DFT results

Within HSE06 hybrid DFT, a defect pair of a Be dopant on a Ga site and a N monovacancy (Be_Ga–V_N) in gallium(III) nitride (charge +1, spin 1/2, about C3v symmetry, nucleus: N with 4 Ga at 1.90 to 1.98 Å, 1.9 Å from the atom with the most spin, mean of 6 alike) (remark: this charge is never the stable one) is found to have a principal ¹⁴N hyperfine value (smallest in size) of 2.97 MHz, a principal ¹⁴N hyperfine value (middle in size) of 3.01 MHz, a principal ¹⁴N hyperfine value (largest in size) of 6.81 MHz and a core-polarization part of the isotropic ¹⁴N hyperfine coupling of -1.11 MHz.

N on O's site next to Sn on In's site in bixbyite In2O3 [Ia-3] (charge +1, spin 1/2, on the In site with 6 O at a mean 2.18 Å, about C1 symmetry, nucleus: N with 1 Sn at 2.12 Å and 3 In at 2.17 to 2.51 Å, part of the defect and with the most spin) was studied in HSE06 hybrid DFT, where its principal ¹⁴N hyperfine value (smallest in size) equals -12.1 MHz, its principal ¹⁴N hyperfine value (middle in size) equals -12.6 MHz, its principal ¹⁴N hyperfine value (largest in size) equals 97.9 MHz and its core-polarization part of the isotropic ¹⁴N hyperfine coupling equals -38.2 MHz.

A Cd dopant on a Si site (Cd_Si) in β-trisilicon tetranitride (charge 0, spin 1, about Cs symmetry, nucleus: N with 3 Si at 1.74 to 1.77 Å, 2.86 Å from the atom with the most spin, mean of 2 alike) was studied in HSE06 hybrid DFT, where its principal ¹⁴N hyperfine value (smallest in size) equals 0.25 MHz, its principal ¹⁴N hyperfine value (middle in size) equals 0.29 MHz, its principal ¹⁴N hyperfine value (largest in size) equals 5.92 MHz and its core-polarization part of the isotropic ¹⁴N hyperfine coupling equals -1.79 MHz.

Within HSE06 hybrid DFT, C on N's site next to Mg on B's site in BN [F-43m] (charge -1, spin 1/2, about C3v symmetry, nucleus: N with 4 B at 1.55 to 1.58 Å, 2.6 Å from the atom with the most spin, mean of 6 alike) is found to have a principal ¹⁴N hyperfine value (smallest in size) of 0.61 MHz, a principal ¹⁴N hyperfine value (middle in size) of 0.72 MHz, a principal ¹⁴N hyperfine value (largest in size) of 1.86 MHz and a core-polarization part of the isotropic ¹⁴N hyperfine coupling of -0.23 MHz.

Within HSE06 hybrid DFT, a defect pair of a C dopant on a N site and a Ga dopant on an Al site (C_N–Ga_Al) in aluminium nitride (charge 0, spin 1/2, about C1 symmetry, nucleus: N with 4 Al at 1.89 to 1.92 Å, 3.01 Å from the atom with the most spin) is found to have a principal ¹⁴N hyperfine value (smallest in size) of 3.68 MHz, a principal ¹⁴N hyperfine value (middle in size) of 3.75 MHz, a principal ¹⁴N hyperfine value (largest in size) of 13.3 MHz and a core-polarization part of the isotropic ¹⁴N hyperfine coupling of -3.02 MHz.